Calculated properties

## Zr2Mo3Ir [R-3m]
SevenNet-l3i5 (machine-learned potential) results
bulk modulus: 222 GPa

## VW2N3 [P-62c]
DFT (PBEsol) results
density of states within about 0.4 eV of the Fermi level: 0.515 states/eV per atom
shear modulus (Hill average): 238.9 GPa
Young's modulus (Hill average): 596.4 GPa
highest zone-centre vibration of the computed cell: 650.0 cm⁻¹
Poisson's ratio (Hill average): 0.248
longitudinal speed of sound in a polycrystal: 7.311 km/s

## CsZn4BiAs2 [P4/mmm], +1% uniaxial strain along [001]
HSE06 hybrid DFT results
volume: 26.1 Å³ per atom

## HfTaNi6 [P-6m2]
HSE06 hybrid DFT results
density of states within about 0.2 eV of the Fermi level: 0.258 states/eV per atom
shear modulus (Hill average): 96.80 GPa
Young's modulus (Hill average): 253.0 GPa
elastic constant C11: 376.1 GPa
elastic constant C12: 147.9 GPa
elastic constant C13: 132.4 GPa

## Al3NP2 [P3m1], at 5 GPa
HSE06 hybrid DFT results
computed smallest direct gap: 0.958 eV

## SrAl2Y [Fm-3m]
r2SCAN meta-GGA results
density of states within about 0.2 eV of the Fermi level: 0.533 states/eV per atom
mean Fermi velocity: 5.658 10⁵ m/s
Drude plasma energy (mean over directions): 4.498 eV
resistivity times mean free path, ρλ (mean over directions): 16.30 10⁻¹⁶ Ω m²

## TiAg3 [P63/mmc]
AM05 results
net moment: 0.21 μB per atom

## NaInSi [P4/nmm]
DFT-LDA results
density of states within about 0.2 eV of the Fermi level: 0.158 states/eV per atom

## NaLaHf2O6 [R3]
HSE12s results
elastic constant C33: 204.1 GPa
elastic constant C44: 73.84 GPa
Poisson's ratio (Hill average): 0.282
longitudinal speed of sound in a polycrystal: 5.816 km/s
transverse speed of sound in a polycrystal: 3.205 km/s
elastic Debye temperature: 449.8 K

## Mg2Hf2GeO8 [C2]
MACE-MPA-0+D3(BJ) (machine-learned potential) results
energy of formation: -2.95 eV per atom

## Ta3Li2 [I4/mmm], on the lattice of Ta3Cu2
optB86b-vdW results
density of states within about 0.2 eV of the Fermi level: 0.624 states/eV per atom

## InGa3P2Bi2 [P-4m2]
r2SCAN meta-GGA results
density: 6.190 g/cm³
mean distance to the nearest neighbour: 2.558 Å
lattice constant a: 4.208 Å
lattice constant c: 12.18 Å
mean distance from the Bi site to its 4 nearest neighbours: 2.761 Å

## KZn2BO3Cl2 [R32]
r2SCAN meta-GGA results
energy of formation: -2.04 eV per atom

## Mg2AsP7 [P1], -2% biaxial strain in the (001) plane
HSE06 hybrid DFT results
computed band gap: 0.97 eV

## InGa3As4 [I-42m]
r2SCAN meta-GGA results
volume: 24.1 Å³ per atom

## SnSi2Ge2O9 [C2]
r2SCAN meta-GGA results
mean distance from Ge to its 4 nearest neighbours: 1.810 Å
mean distance from Si to its 4 nearest neighbours: 1.633 Å